Relaxed structures from a DFT study of Cr on Si's site at the Si core of the Frank partial of vacancy type in SiC (P63mc)

They can include metastable forms and reference structures, such as a clean host or a free molecule. Learned potentials proposed many of the starting structures, and made any amorphous part.

The defect in the dipole's cell (C360CrSi359, charge -3, net moment 3 μB), relaxed in r2SCAN:
720
Lattice="15.9459 -19.0004 0.0069 16.0182 19.0004 0.1043 0 0 12.3107" pbc="T T T"
C 15.938 -9.073 0.031
Si 19.475 -8.43 0.045
C 14.197 -6.488 0.045
C 21.253 -8.995 0.051
Si 24.799 -8.03 0.068
C 19.482 -6.545 0.061
C 24.8 -6.164 0.07
Si 15.985 -5.927 0.058
Si 21.239 -5.856 0.066
C 16.032 -4.058 0.085
C 21.253 -3.998 0.077
C 10.71 -3.709 0.06
Si 17.8 -3.431 0.085
Si 12.551 -3.337 0.089
Si 22.994 -3.299 0.07
C 17.872 -1.562 0.106
Si 16.136 -0.932 0.124
Si 21.355 -0.893 0.089
C 16.113 0.932 0.141
C 21.233 0.922 0.092
Si 19.528 1.548 0.108
C 8.986 2.864 0.114
C 14.288 3.411 0.139
C 19.481 3.424 0.102
Si 10.731 3.747 0.142
Si 21.253 3.975 0.088
Si 16.032 4.056 0.121
C 10.687 5.606 0.108
Si 7.117 5.748 0.065
C 16.008 5.931 0.103
Si 12.458 6.378 0.107
Si 17.774 6.567 0.094
C 7.128 7.655 0.064
C 12.468 8.256 0.091
C 17.768 8.463 0.083
Si 10.66 8.688 0.085
Si 15.994 9.078 0.085
C 10.663 10.567 0.07
C 12.69 -1.511 0.163
Si 10.981 -0.87 0.219
Si 14.385 1.551 0.174
C 11.038 0.919 0.275
Si 9.22 1.022 0.387
Si 6.352 0.229 1.225
C 8 -3.321 1.408
Si 4.457 -2.308 1.428
C 4.495 -0.359 1.357
C 16.787 -16.754 1.491
C 18.62 -14.2 1.528
C 13.235 -14.041 1.522
Si 15.026 -13.493 1.528
C 15.044 -11.57 1.549
C 9.73 -11.109 1.53
Si 13.282 -10.83 1.546
C 7.946 -8.393 1.509
Si 11.513 -8.153 1.544
C 6.167 -5.678 1.482
Si 7.972 -5.23 1.466
C 2.632 -2.904 1.461
Si 0.786 0.321 1.455
C 25.326 0.409 1.482
C 6.349 2.285 1.482
Si 2.661 2.876 1.482
Si 20.405 -13.518 1.55
C 20.403 -11.588 1.575
Si 18.608 -10.994 1.564
C 18.6 -9.095 1.579
C 13.267 -8.932 1.558
C 23.925 -8.745 1.604
Si 16.831 -8.454 1.575
Si 22.119 -8.299 1.594
C 16.847 -6.566 1.595
C 22.118 -6.435 1.604
C 11.521 -6.267 1.557
Si 18.614 -5.929 1.602
Si 13.341 -5.833 1.586
Si 23.865 -5.696 1.609
C 18.65 -4.06 1.62
C 13.399 -3.983 1.624
C 23.842 -3.884 1.613
Si 15.186 -3.415 1.628
Si 20.405 -3.39 1.619
Si 9.818 -3.013 1.603
Si 25.491 -2.958 1.607
C 29.114 -2.933 1.602
C 20.494 -1.537 1.633
Si 24.245 -1.065 1.565
Si 18.739 -0.926 1.644
C 30.904 -0.307 1.587
Si 27.172 0.517 1.586
Si 22.168 1.504 1.61
C 27.37 2.508 1.611
Si 29.175 3.016 1.611
Si 8.036 3.308 1.628
C 22.067 3.369 1.625
Si 23.873 3.739 1.634
Si 18.644 4.051 1.644
C 8.029 5.219 1.615
C 23.928 5.625 1.619
C 13.37 5.843 1.649
C 18.638 5.932 1.634
Si 25.745 5.975 1.629
Si 9.777 6.1 1.64
Si 15.127 6.537 1.641
Si 20.422 6.495 1.626
C 9.798 7.983 1.625
Si 7.983 8.379 1.605
C 15.122 8.424 1.627
C 20.417 8.386 1.618
Si 23.994 8.707 1.621
Si 13.33 8.946 1.627
Si 18.659 9.071 1.619
C 13.319 10.844 1.613
C 18.643 10.974 1.608
Si 11.51 11.31 1.608
Si 22.205 11.406 1.606
Si 16.86 11.632 1.609
C 11.496 13.221 1.602
C 16.844 13.554 1.597
Si 13.216 14.099 1.601
Si 18.64 14.171 1.587
Si 14.971 16.758 1.586
C 15.275 -1.552 1.664
Si 13.551 -0.914 1.698
C 13.56 0.928 1.725
C 18.677 0.934 1.656
Si 16.954 1.563 1.674
C 11.675 3.322 1.692
C 16.888 3.441 1.659
Si 13.409 3.991 1.676
C 9.95 -1.18 1.788
Si 11.825 1.507 1.787
C 8.763 -0.071 2.037
C 7.283 -0.564 2.607
Si 7.181 -2.514 2.902
Si 3.564 0.303 2.932
C 14.044 -16.695 3.04
Si 15.867 -16.103 3.036
Si 8.848 -7.859 3.047
C 8.834 -5.954 3.023
Si 5.314 -4.953 3.014
C 5.348 -3.006 2.976
C 1.725 -0.326 2.978
C 3.588 2.236 3.01
Si 5.402 2.907 3.03
C 15.916 -14.174 3.061
Si 17.71 -13.558 3.07
Si 12.364 -13.32 3.064
C 17.719 -11.636 3.096
C 12.382 -11.393 3.08
Si 15.941 -10.971 3.092
Si 21.265 -10.882 3.122
Si 10.632 -10.584 3.071
C 15.938 -9.073 3.108
C 21.254 -8.996 3.128
C 10.601 -8.683 3.076
Si 14.178 -8.368 3.102
Si 19.476 -8.428 3.123
Si 24.799 -8.031 3.145
C 14.198 -6.488 3.122
C 19.485 -6.541 3.139
C 24.801 -6.166 3.146
Si 15.985 -5.927 3.136
Si 21.243 -5.85 3.143
Si 10.662 -5.576 3.094
Si 26.52 -5.247 3.148
C 10.71 -3.709 3.138
C 26.492 -3.327 3.148
Si 28.158 -2.314 3.142
C 28.069 -0.276 3.139
Si 29.95 0.349 3.131
Cr 24.237 1.06 3.147
C 5.384 4.872 3.082
Si 7.117 5.748 3.142
C 7.128 7.655 3.142
C 10.664 10.567 3.148
C 21.305 10.841 3.147
Si 14.175 11.558 3.15
Si 19.541 11.581 3.145
C 14.149 13.495 3.141
C 19.531 13.504 3.128
Si 15.929 14.189 3.135
C 15.908 16.115 3.123
Si 17.728 16.75 3.104
C 16.032 -4.057 3.162
C 21.263 -3.985 3.155
Si 17.8 -3.43 3.162
Si 12.551 -3.336 3.167
Si 23.007 -3.276 3.151
C 17.872 -1.561 3.182
C 12.689 -1.51 3.24
C 23.184 -1.365 3.155
Si 16.136 -0.931 3.201
Si 21.364 -0.882 3.17
C 16.112 0.932 3.218
C 21.254 0.936 3.187
Si 19.534 1.555 3.193
C 8.986 2.864 3.192
C 24.661 3.049 3.16
Si 26.486 3.251 3.156
C 14.288 3.412 3.217
C 19.479 3.427 3.185
Si 10.732 3.747 3.22
Si 21.249 3.974 3.175
Si 16.032 4.056 3.199
C 26.591 5.219 3.163
C 10.687 5.606 3.186
C 21.273 5.847 3.168
C 16.008 5.932 3.181
Si 23.081 6.302 3.161
Si 12.459 6.378 3.185
Si 17.775 6.567 3.173
C 23.077 8.193 3.159
C 12.468 8.255 3.169
C 17.768 8.463 3.161
Si 10.661 8.688 3.162
Si 21.325 8.942 3.157
Si 15.994 9.078 3.163
C 15.975 10.981 3.15
Si 10.98 -0.87 3.296
Si 14.385 1.551 3.251
C 11.038 0.919 3.353
Si 9.22 1.022 3.465
Si 6.352 0.229 4.303
C 4.495 -0.359 4.434
Si 7.972 -5.23 4.544
C 8 -3.321 4.485
C 2.632 -2.904 4.538
Si 4.457 -2.308 4.505
Si 0.786 0.321 4.531
C 16.787 -16.754 4.568
C 18.62 -14.2 4.605
C 13.235 -14.041 4.599
Si 15.026 -13.493 4.603
Si 20.405 -13.518 4.628
C 15.044 -11.57 4.626
C 9.73 -11.109 4.607
Si 18.608 -10.994 4.64
Si 13.282 -10.83 4.62
C 13.267 -8.932 4.634
C 7.946 -8.393 4.586
Si 11.513 -8.153 4.62
C 11.521 -6.267 4.633
C 6.167 -5.678 4.56
C 6.349 2.285 4.559
Si 2.661 2.876 4.559
C 20.403 -11.588 4.652
C 18.6 -9.095 4.656
C 23.925 -8.745 4.681
Si 16.831 -8.454 4.652
Si 22.119 -8.299 4.671
C 16.847 -6.566 4.672
C 22.118 -6.435 4.681
Si 18.614 -5.929 4.679
Si 13.341 -5.833 4.663
Si 23.866 -5.697 4.682
C 18.65 -4.06 4.697
C 13.399 -3.983 4.701
C 23.843 -3.884 4.687
Si 15.186 -3.415 4.706
Si 20.405 -3.39 4.696
Si 9.818 -3.013 4.68
Si 25.491 -2.959 4.69
C 29.115 -2.933 4.68
C 15.275 -1.552 4.741
C 20.493 -1.537 4.707
Si 24.249 -1.066 4.739
Si 18.738 -0.926 4.72
C 30.904 -0.308 4.662
Si 27.174 0.516 4.701
C 18.676 0.934 4.733
C 27.371 2.508 4.693
Si 29.175 3.016 4.687
Si 8.036 3.308 4.706
C 16.888 3.441 4.739
C 22.07 3.368 4.723
Si 23.875 3.742 4.688
Si 18.644 4.051 4.727
C 8.029 5.219 4.693
C 23.928 5.627 4.702
C 13.37 5.843 4.727
C 18.638 5.932 4.714
Si 25.745 5.975 4.701
Si 9.777 6.1 4.717
Si 15.127 6.537 4.719
Si 20.422 6.496 4.708
C 9.798 7.983 4.703
Si 7.983 8.379 4.683
C 15.122 8.424 4.705
C 20.417 8.386 4.698
Si 23.994 8.707 4.698
Si 13.33 8.946 4.705
Si 18.659 9.071 4.698
C 13.319 10.844 4.691
C 18.643 10.974 4.686
Si 11.51 11.31 4.686
Si 22.204 11.406 4.684
Si 16.86 11.632 4.686
C 11.496 13.221 4.681
C 16.844 13.554 4.674
Si 13.216 14.099 4.679
Si 18.64 14.171 4.664
Si 14.971 16.758 4.663
Si 13.551 -0.914 4.775
C 25.333 0.406 4.806
C 13.56 0.928 4.803
Si 22.175 1.502 4.763
Si 16.953 1.563 4.751
C 11.675 3.322 4.769
Si 13.409 3.991 4.753
C 9.949 -1.18 4.866
Si 11.825 1.507 4.865
C 8.763 -0.071 5.114
C 7.283 -0.563 5.684
Si 7.181 -2.514 5.979
Si 3.565 0.303 6.008
C 14.049 -16.693 6.118
Si 15.87 -16.102 6.114
C 15.917 -14.172 6.138
Si 17.711 -13.557 6.147
Si 12.379 -13.305 6.141
Si 10.635 -10.58 6.146
Si 8.848 -7.858 6.124
C 8.834 -5.953 6.1
Si 5.314 -4.952 6.092
C 5.348 -3.006 6.053
C 1.726 -0.326 6.055
C 3.589 2.237 6.087
Si 5.402 2.907 6.108
C 17.72 -11.636 6.173
C 12.387 -11.384 6.158
Si 15.942 -10.97 6.168
Si 21.265 -10.882 6.199
C 15.938 -9.073 6.185
C 21.254 -8.996 6.205
C 10.602 -8.68 6.153
Si 14.178 -8.367 6.178
Si 19.475 -8.43 6.2
Si 24.799 -8.03 6.222
C 14.197 -6.488 6.199
C 19.482 -6.545 6.216
C 24.801 -6.164 6.222
Si 15.985 -5.927 6.213
Si 21.239 -5.856 6.221
Si 10.662 -5.575 6.172
Si 26.521 -5.245 6.227
C 16.032 -4.058 6.24
C 21.254 -3.998 6.232
C 10.71 -3.709 6.215
Si 17.8 -3.431 6.239
Si 12.551 -3.336 6.244
Si 22.994 -3.299 6.231
C 26.496 -3.326 6.228
Si 28.165 -2.314 6.222
C 23.148 -1.422 6.242
C 28.103 -0.275 6.227
Si 29.965 0.35 6.213
C 24.707 3.095 6.238
Si 26.537 3.307 6.229
C 5.384 4.872 6.159
C 26.606 5.246 6.242
Si 7.117 5.748 6.22
Si 23.079 6.31 6.237
C 7.128 7.655 6.219
C 23.076 8.198 6.237
C 12.468 8.256 6.247
C 17.768 8.463 6.239
Si 10.66 8.688 6.24
Si 21.324 8.945 6.235
Si 15.994 9.078 6.24
C 10.663 10.567 6.226
C 21.305 10.842 6.225
C 15.975 10.982 6.228
Si 14.175 11.558 6.227
Si 19.541 11.581 6.222
C 14.149 13.495 6.218
C 19.531 13.504 6.206
Si 15.929 14.189 6.212
C 15.909 16.116 6.2
Si 17.729 16.75 6.181
C 17.871 -1.562 6.259
C 12.689 -1.511 6.318
Si 16.136 -0.932 6.278
Si 21.356 -0.893 6.251
C 16.113 0.932 6.296
C 21.234 0.921 6.279
Si 24.474 1.248 6.256
Si 19.529 1.548 6.276
Si 14.385 1.551 6.329
C 8.986 2.864 6.269
C 14.288 3.411 6.295
C 19.482 3.423 6.267
Si 10.731 3.747 6.297
Si 21.254 3.974 6.261
Si 16.032 4.056 6.278
C 10.687 5.606 6.263
C 21.274 5.848 6.251
C 16.008 5.932 6.26
Si 12.458 6.378 6.262
Si 17.774 6.567 6.252
Si 10.98 -0.87 6.374
C 11.038 0.919 6.43
Si 9.22 1.022 6.542
Si 6.352 0.229 7.38
C 4.495 -0.358 7.511
C 16.789 -16.753 7.645
C 6.167 -5.677 7.637
Si 7.972 -5.229 7.621
C 8 -3.321 7.563
C 2.632 -2.904 7.615
Si 4.457 -2.308 7.583
Si 0.791 0.322 7.609
C 6.349 2.285 7.637
Si 2.662 2.877 7.636
C 18.621 -14.199 7.682
C 13.241 -14.034 7.677
Si 15.031 -13.489 7.682
Si 20.406 -13.517 7.705
C 15.047 -11.568 7.703
C 20.403 -11.587 7.73
C 9.734 -11.099 7.685
Si 18.608 -10.995 7.718
Si 13.287 -10.824 7.698
C 18.6 -9.095 7.734
C 13.268 -8.928 7.712
Si 16.831 -8.455 7.73
C 7.946 -8.39 7.664
Si 22.12 -8.299 7.749
Si 11.514 -8.151 7.697
C 16.845 -6.566 7.75
C 11.521 -6.266 7.711
Si 13.341 -5.833 7.74
C 30.916 -0.307 7.742
Si 18.64 14.172 7.742
Si 14.975 16.758 7.741
C 23.926 -8.745 7.759
C 22.119 -6.436 7.759
Si 18.613 -5.931 7.757
Si 23.868 -5.697 7.762
C 18.647 -4.063 7.775
C 13.399 -3.983 7.779
C 23.846 -3.886 7.766
Si 15.186 -3.416 7.783
Si 20.402 -3.395 7.774
Si 9.819 -3.013 7.758
Si 25.487 -2.94 7.765
C 29.118 -2.935 7.758
C 15.275 -1.553 7.818
C 20.485 -1.544 7.787
Si 24.221 -1.045 7.776
Si 18.736 -0.929 7.799
C 25.314 0.47 7.795
Si 27.195 0.526 7.77
C 18.673 0.93 7.814
Si 22.235 1.47 7.8
Si 16.953 1.562 7.83
C 27.381 2.525 7.769
Si 29.187 3.022 7.765
Si 8.036 3.308 7.783
C 11.674 3.322 7.847
C 22.102 3.347 7.791
C 16.888 3.441 7.817
Si 23.889 3.782 7.777
Si 13.408 3.991 7.831
Si 18.644 4.049 7.805
C 8.029 5.219 7.77
C 23.936 5.645 7.778
C 13.369 5.843 7.804
C 18.638 5.931 7.792
Si 25.756 5.992 7.781
Si 9.777 6.1 7.795
Si 15.126 6.537 7.796
Si 20.422 6.496 7.786
C 9.798 7.983 7.781
Si 7.983 8.38 7.761
C 15.122 8.424 7.782
C 20.417 8.387 7.776
Si 23.994 8.711 7.776
Si 13.33 8.946 7.782
Si 18.659 9.072 7.776
C 13.319 10.844 7.768
C 18.643 10.974 7.764
Si 11.51 11.31 7.764
Si 22.205 11.408 7.761
Si 16.86 11.633 7.764
C 11.496 13.221 7.759
C 16.844 13.554 7.752
Si 13.218 14.098 7.757
C 9.95 -1.18 7.944
Si 13.551 -0.914 7.853
C 13.56 0.927 7.88
Si 11.825 1.507 7.942
C 8.763 -0.071 8.192
C 7.283 -0.563 8.762
C 5.348 -3.005 9.131
Si 7.181 -2.514 9.057
C 1.729 -0.325 9.134
Si 3.566 0.304 9.087
C 14.053 -16.692 9.196
Si 15.873 -16.101 9.192
C 15.919 -14.171 9.217
Si 17.712 -13.556 9.226
Si 12.385 -13.298 9.219
C 12.391 -11.379 9.235
Si 15.943 -10.969 9.247
Si 10.637 -10.576 9.226
C 10.602 -8.678 9.232
Si 8.848 -7.857 9.202
C 8.834 -5.952 9.178
Si 10.662 -5.575 9.25
Si 5.314 -4.952 9.17
C 3.589 2.237 9.165
Si 5.403 2.908 9.186
C 5.384 4.872 9.237
C 17.72 -11.636 9.251
Si 21.265 -10.882 9.277
C 15.937 -9.072 9.263
C 21.253 -8.996 9.283
Si 14.178 -8.366 9.257
Si 19.475 -8.43 9.278
Si 24.8 -8.031 9.301
C 14.197 -6.487 9.278
C 19.482 -6.546 9.294
C 24.802 -6.166 9.301
Si 15.984 -5.927 9.291
Si 21.239 -5.857 9.299
Si 26.52 -5.243 9.303
C 16.031 -4.058 9.318
C 21.254 -3.999 9.31
C 10.71 -3.709 9.293
Si 17.798 -3.432 9.317
Si 12.551 -3.337 9.322
Si 22.996 -3.299 9.306
C 26.494 -3.322 9.303
Si 28.166 -2.317 9.298
C 17.868 -1.564 9.337
C 23.152 -1.421 9.309
Si 21.355 -0.893 9.325
C 28.104 -0.273 9.295
Si 29.971 0.35 9.286
C 21.253 0.92 9.342
Si 24.466 1.27 9.295
Si 19.541 1.542 9.348
C 8.986 2.864 9.347
C 24.722 3.116 9.312
Si 26.546 3.318 9.31
C 19.489 3.419 9.34
Si 21.264 3.96 9.329
C 26.613 5.257 9.319
C 10.687 5.606 9.341
Si 7.117 5.748 9.297
C 21.277 5.84 9.323
C 16.007 5.932 9.337
Si 23.079 6.314 9.317
Si 12.458 6.378 9.34
Si 17.773 6.568 9.328
C 7.128 7.655 9.297
C 23.076 8.2 9.315
C 12.468 8.255 9.324
C 17.767 8.463 9.316
Si 10.661 8.688 9.318
Si 21.324 8.947 9.312
Si 15.993 9.078 9.318
C 10.664 10.566 9.303
C 21.305 10.844 9.302
C 15.975 10.982 9.306
Si 14.175 11.558 9.305
Si 19.541 11.582 9.3
C 14.15 13.495 9.296
C 19.531 13.505 9.284
Si 15.93 14.189 9.29
C 15.911 16.115 9.278
Si 17.73 16.75 9.259
C 12.69 -1.511 9.396
Si 16.134 -0.932 9.356
C 16.11 0.931 9.373
Si 14.384 1.551 9.407
C 14.286 3.411 9.372
Si 10.731 3.747 9.375
Si 16.03 4.056 9.354
Si 10.981 -0.87 9.452
C 11.039 0.919 9.508
Si 9.22 1.022 9.62
Si 6.353 0.229 10.458
C 8 -3.321 10.641
C 4.495 -0.358 10.59
C 16.789 -16.753 10.724
C 7.946 -8.391 10.742
C 6.167 -5.677 10.715
Si 7.972 -5.23 10.699
C 2.632 -2.904 10.694
Si 4.458 -2.308 10.661
Si 0.791 0.322 10.687
C 6.349 2.286 10.714
Si 2.662 2.877 10.714
C 18.621 -14.199 10.761
C 13.241 -14.034 10.755
Si 15.031 -13.489 10.76
Si 20.406 -13.517 10.783
C 15.047 -11.568 10.782
C 20.403 -11.587 10.808
C 9.733 -11.099 10.763
Si 18.608 -10.995 10.797
Si 13.286 -10.824 10.778
C 18.6 -9.095 10.812
C 13.268 -8.928 10.791
C 23.926 -8.745 10.837
Si 16.831 -8.455 10.808
Si 22.12 -8.299 10.827
Si 11.514 -8.151 10.777
C 16.845 -6.566 10.828
C 22.119 -6.436 10.837
C 11.521 -6.266 10.79
Si 18.613 -5.931 10.834
Si 13.341 -5.833 10.819
Si 23.868 -5.697 10.84
C 23.846 -3.887 10.844
Si 9.819 -3.013 10.835
Si 25.488 -2.941 10.843
C 29.118 -2.935 10.835
Si 24.222 -1.047 10.836
C 30.915 -0.307 10.819
C 25.313 0.469 10.801
Si 27.195 0.526 10.826
C 27.38 2.525 10.845
Si 29.186 3.022 10.844
C 8.029 5.219 10.848
Si 7.983 8.38 10.838
C 13.319 10.844 10.846
C 18.643 10.974 10.841
Si 11.51 11.31 10.841
Si 22.205 11.408 10.84
Si 16.86 11.633 10.842
C 11.496 13.221 10.835
C 16.844 13.554 10.83
Si 13.218 14.098 10.834
Si 18.64 14.172 10.82
Si 14.975 16.758 10.818
C 18.647 -4.063 10.853
C 13.399 -3.983 10.857
Si 15.186 -3.416 10.862
Si 20.402 -3.395 10.851
C 15.275 -1.553 10.897
C 20.485 -1.544 10.863
Si 13.551 -0.914 10.931
Si 18.735 -0.929 10.875
C 18.672 0.93 10.886
Si 22.231 1.472 10.885
Si 16.952 1.562 10.905
Si 8.036 3.308 10.861
C 11.674 3.322 10.925
C 22.102 3.348 10.868
C 16.887 3.441 10.892
Si 23.889 3.782 10.853
Si 13.408 3.991 10.909
Si 18.644 4.049 10.876
C 23.936 5.645 10.854
C 13.369 5.843 10.882
C 18.638 5.931 10.866
Si 25.756 5.992 10.859
Si 9.777 6.1 10.873
Si 15.126 6.537 10.874
Si 20.421 6.497 10.858
C 9.798 7.983 10.859
C 15.122 8.424 10.86
C 20.417 8.388 10.851
Si 23.994 8.711 10.855
Si 13.33 8.946 10.86
Si 18.659 9.072 10.852
C 9.95 -1.18 11.021
C 13.56 0.927 10.959
Si 11.825 1.507 11.021
C 8.763 -0.071 11.269
C 7.283 -0.563 11.84
Si 7.181 -2.514 12.135
Si 5.314 -4.952 12.248
C 5.348 -3.005 12.209
C 1.726 -0.326 12.213
Si 3.565 0.303 12.165
C 3.589 2.237 12.244
C 14.049 -16.693 12.274
Si 15.869 -16.102 12.27
C 15.917 -14.172 12.295
Si 17.711 -13.557 12.304
Si 12.378 -13.305 12.298
C 17.72 -11.636 12.33
C 12.387 -11.384 12.312
Si 15.942 -10.97 12.326
Si 10.635 -10.58 12.306
C 10.602 -8.681 12.31
Si 14.178 -8.367 12.336
Si 8.848 -7.858 12.281
C 8.834 -5.953 12.256
Si 10.662 -5.575 12.328
Si 24.478 1.247 12.335
Si 5.402 2.907 12.263
C 5.384 4.872 12.315
Si 17.729 16.75 12.337
Si 21.265 -10.882 12.355
Si 26.521 -5.245 12.38
C 26.496 -3.326 12.378
Si 28.165 -2.314 12.373
C 23.147 -1.422 12.376
C 28.101 -0.274 12.363
Si 29.964 0.35 12.36
C 24.706 3.093 12.387
Si 26.537 3.307 12.392
C 26.606 5.245 12.396
C 21.273 5.848 12.394
Si 23.08 6.309 12.397
C 23.077 8.197 12.392
Si 21.324 8.944 12.389
C 21.305 10.842 12.379
C 15.975 10.982 12.383
Si 14.175 11.558 12.383
Si 19.541 11.581 12.378
C 14.15 13.495 12.374
C 19.531 13.504 12.362
Si 15.929 14.189 12.368
C 15.909 16.116 12.356
